DFT results

3C-SiC, Si interstitial, μ_tot(q = +3) = 1 μB, μ_tot(q = +2) = 2 μB / DD-r2SCAN (remark: the spin is unsure; depends on the cell's size) / mass-weighted displacement ΔQ between the charge states (+3/+2): 0.38 amu^½ Å / largest displacement of an atom between the charge states (+3/+2): 0.03 Å
alpha-quartz SiO2, vacancy–Ge defect pair (V_O–Ge_Si), μ_tot(q = +2) = 0 μB, μ_tot(q = +1) = 1 μB / r²SCAN (remark: one charge is never the lowest (negative U); an unsure charge correction) / mass-weighted displacement ΔQ between the charge states (+2/+1): 7.00 amu^½ Å / largest displacement of an atom between the charge states (+2/+1): 0.78 Å
beta-Si3N4, H–H defect pair (H_i–H_i), net magnetization 1 μB (q = -1), 0 μB (q = -2), metastable geometry for q = -2 / DD-r2SCAN (remark: one charge is never the lowest (negative U); the pair isn't bound at some charges) / mass-weighted displacement ΔQ between the charge states (-1/-2): 2.53 amu^½ Å / largest displacement of an atom between the charge states (-1/-2): 0.27 Å
monoclinic Ga2O3, vacancy–Zr defect pair (V_Ga–Zr_Ga), first Ga site 4-coordinate by O, mean 1.84 Å, second Ga site 4-coordinate by O, mean 1.84 Å, spin-only moments 2 μB (charge +2) and 1 μB (charge +1) / HSE06 (remark: the same atoms are lower as another defect; one charge is never the lowest (negative U); the pair isn't bound at some charges) / mass-weighted displacement ΔQ between the charge states (+2/+1): 6.90 amu^½ Å / largest displacement of an atom between the charge states (+2/+1): 0.68 Å
Si, C in an interstitial position, μ_tot(q = 0) = 0 μB, μ_tot(q = -1) = 1 μB / HISS / mass-weighted displacement ΔQ between the charge states (0/-1): 1.54 amu^½ Å / largest displacement of an atom between the charge states (0/-1): 0.26 Å
baddeleyite (ZrO2), N in an interstitial position, net magnetization 0 μB (q = +1), 1 μB (q = 0), metastable geometry for q = +1 / HISS (remark: one charge is never the lowest (negative U)) / mass-weighted displacement ΔQ between the charge states (+1/0): 6.54 amu^½ Å / largest displacement of an atom between the charge states (+1/0): 0.98 Å
GaN, Ga–P defect pair (Ga_i–P_N), net magnetization 0 μB (q = +3), 1 μB (q = +2), metastable geometry for q = +3 / HISS (remark: one charge is never the lowest (negative U)) / mass-weighted displacement ΔQ between the charge states (+3/+2): 4.74 amu^½ Å / largest displacement of an atom between the charge states (+3/+2): 0.37 Å
θ-Al2O3, Al vacancy, Al site surrounded by 4 O atoms averaging 1.77 Å away, m_tot(q = -2) = 1 μB, m_tot(q = -3) = 0 μB / HSE06 (remark: an unsure charge correction) / mass-weighted displacement ΔQ between the charge states (-2/-3): 1.56 amu^½ Å / largest displacement of an atom between the charge states (-2/-3): 0.16 Å
monoclinic InGaZnO4 in P2/m, N–Mg defect pair (N_O–Mg_Zn), cation-ordered structure, O site coordinated by 2 Ga + 2 Zn (mean distance 2.03 Å), total magnetic moment 1 μB for q = 0 and 0 μB for q = -1 / DD-r2SCAN (remark: the pair isn't bound at some charges) / mass-weighted displacement ΔQ between the charge states (0/-1): 3.15 amu^½ Å / largest displacement of an atom between the charge states (0/-1): 0.22 Å